Task: estimate the MVS result for substitutional Ni on the Zn site (Ni$_{\mathrm{Zn}}$) in zinc-blende ZnS in F$\bar{4}$3m (site fraction 1/16).
Answer: net μ$_{spin}$ per cell 2.003 Bohr magnetons and largest on-site spin moment 1.330 Bohr magnetons

Q: What does DFT (r2SCAN) give for Sc$_{2}$BiSbO$_{8}$ (010) in Cmmm (10.4 Å thick film)?
A: The VBM depth below vacuum is 7.56 eV.

Task: estimate the r2SCAN+SOC result for CaMgIn in Pnma.
Answer: theoretical bandgap energy 0.00 eV

Task: estimate the HISS+SOC result for Ba$_{4}$SiGe (11$\bar{2}$0) in R$\bar{3}$m (13.9 Å thick film).
Answer: theoretical E$_{g}$ (direct) 0.240 eV

Task: estimate the DFT (r2SCAN) result for substitutional Si on the Al site (Si$_{\mathrm{Al}}$) (site 2 of 3) in In$_{2}$Ga$_{2}$Al$_{3}$N$_{7}$ in R3m (16.7% Si-doped) (remark: doubtful).
Answer: net μ$_{spin}$ per cell 0.388 Bohr magnetons and largest on-site spin moment 0.049 Bohr magnetons

Task: estimate the r2SCAN+D3(BJ)-ATM result for substitutional Ir on the Zn site (Ir$_{\mathrm{Zn}}$) in gahnite (zinc aluminate) (site fraction 1/8).
Answer: net μ$_{spin}$ per cell 3 Bohr magnetons and largest on-site spin moment 1.756 Bohr magnetons

Q: What does HSE12s give for Pt substituting for Zn in ZnTe in F-43m (1 in 16) (remark: doubtful)?
A: The net μ$_{spin}$ per cell is 2 Bohr magnetons and the largest on-site spin moment is 0.707 Bohr magnetons.

Task: estimate the DFT (r2SCAN) result for Y$_{2}$PtAs$_{2}$ (11$\bar{2}$0) in P6$_{3}$mc (8.5 Å thick film) (remark: doubtful).
Answer: surface energy 1.26 J/m2

Q: What does hybrid DFT (HSE06) give for Hf substituting for Sn (6-fold site) in Sn3O4 in P21/c (1 in 12) (remark: doubtful: it includes the strain energy of another functional's geometry)?
A: The energy of substitution is -5.61 eV.

Task: estimate the hybrid DFT (HSE06) result for the (10-10) surface of Fe6SiGe2 in P-62m (5.6 Å film).
Answer: workfunction 4.60 eV

Task: estimate the DFT (r2SCAN) result for Ti$_{5}$Ni$_{3}$ in P4/mmm.
Answer: DOS near E$_{F}$ (about ±0.4 eV) 0.989 states/eV per atom

Q: What does DFT (r2SCAN) give for IrCo$_{4}$Al$_{5}$ (110) in P4/mmm (6.1 Å thick film)?
A: The surface energy is 2.40 J/m2.

Q: What does EAM (force field) give for FePd$_{2}$Cu in I4/mmm?
A: The lowest optical-branch frequency at the BZ center (negative for an imaginary mode) is 128.7 1/cm.

Q: What does SevenNet-l3i5 (machine-learned potential) give for CsAgF$_{3}$ in I4/mcm?
A: The E$_{form}$ is -1.91 eV/atom.

Task: estimate the AM05 result for a slab model of the (110) surface of Co$_{2}$Pt (slab thickness ca. 7 Å, Miller indices {100} in the underlying cubic lattice, Fe substitution at the outermost Co positions).
Answer: DOS near E$_{F}$ (about ±0.2 eV) 1.208 states/eV per atom, spin polarization ratio near the Fermi energy -54.74 % and largest on-site spin moment 2.928 Bohr magnetons

Task: estimate the DFT (r2SCAN) result for substitutional P on the N site (P$_{\mathrm{N}}$) in Zr$_{3}$GaN$_{2}$ in P6$_{3}$/mmc (site fraction 1/12).
Answer: energy of substitution 2.37 eV